Calculated properties

We ran r2SCAN ΔSCF on r2SCAN+rVV10 geometries on a Si atom (bonded to 3 C and Cl) of intact adsorbed SiMe3Cl on pristine NiSi(010) in the Pnma setting with b as the smallest lattice parameter (areal coverage of 0.89 per square nanometer) (remark: not checked against measurements; the thin slab distorts; the surface is metastable, as it has a lower form; at best metastable, as a reacted form is lower) and found that its initial-state part of the Si 2p3/2 shift (relative to Si bonded to 3 C and Cl in gaseous SiMe3Cl, after adding the adsorbate-free surface's work function) is 1.07 eV.
We ran r2SCAN ΔSCF on r2SCAN+rVV10 geometries on a Si atom (bonded to 3 H and N) of intact adsorbed SiH3(NEt2) on clean RuAl(110) (areal coverage of 1.00 per square nanometer) (remark: not checked against measurements; at best metastable, as a reacted form is lower) and found that its initial-state part of the Si 2p3/2 shift (relative to Si bonded to 3 H and N in gaseous SiH3(NEt2), after adding the adsorbate-free surface's work function) is 1.02 eV.
We ran r2SCAN ΔSCF on r2SCAN+rVV10 geometries on a Si atom (bonded to O and 3 C) of intact adsorbed SiMe3(OMe) on clean Ru(0001) (areal coverage of 0.99 per square nanometer) (remark: not checked against measurements) and found that its initial-state part of the Si 2p3/2 shift (relative to Si bonded to O and 3 C in gaseous SiMe3(OMe), after adding the adsorbate-free surface's work function) is 1.90 eV.
When a Si atom (bonded to O and 3 C) of intact adsorbed SiMe3(OMe) on clean Si-Co-Si trilayer-terminated CoSi2(111) (areal coverage of 0.91 per square nanometer) is calculated with r2SCAN ΔSCF on r2SCAN+rVV10 geometries (remark: its lab check passed, but had no case like this), the Si 2p3/2 CLS in the initial-state approximation, relative to the substrate peak is 0.36 eV.